Crystal & Space group & Theory & Result \\
\hline
monoclinic CsRbVSe$_3$ & C2/m, No. 12 & DFT-HSE06 & calculated band-gap energy 2.25 eV \\
monoclinic C$_3$H$_5$N$_5$O$_2$ & C2/c, No. 15 & r2SCAN+rVV10 & average QTAIM atomic volume of C 6.0 Å^3; average QTAIM atomic volume of H 3.6 Å^3; average QTAIM atomic volume of O 17.5 Å^3; average QTAIM atomic volume of N 13.2 Å^3 \\
Hf7As4 & C2/m & DFT-r2SCAN & volume scaling exponent of the magnetic moment 1.26; B 144 GPa \\
tetragonal ZnGa & P4/mmm, No. 123 & DFT-r2SCAN & unsigned quadrupole coupling constant (QCC) of Ga 1.93 MHz; highest ν$_{NQR}$(Ga) 0.966 MHz \\